Computed values

Task: estimate the DFT (r2SCAN) result for an O atom (neighbours Ga at 1.92 Å (which has 4 O), Zn at 1.97 Å (4 O), Zn at 2.01 Å (4 O), In at 2.26 Å (6 O); 2.45 Å from the defect) at an O vacancy holding one H (charge -1; as H on metal; the missing O was bonded to 1 In and 2 Zn; nearest metals Zn at 1.2 Å, In at 1.9 Å, Zn at 2.1 Å, Ga at 3.1 Å and Zn at 3.7 Å) in underdense amorphous InGaZnO4 of density 5.53 g/cm³ (remark: such values missed their lab check; a learned potential made the glass; metals trap two of the electrons, and in HSE06 such forms are almost never as stable as charge +1; includes a lasting rearrangement of the glass).
Answer: quadrupole coupling C_Q of ¹⁷O 2.51 MHz and field-gradient asymmetry η 0.36